Computed values

Calculations on SnSi5 (I-4m2) (+3% uniaxial strain along [001], other dimensions held) with evGW@r²SCAN yield a computed smallest direct gap of 1.085 eV. With PBEsol, we obtain for MoGeC2 (P3m1) a volume of 12.2 Å³ per atom.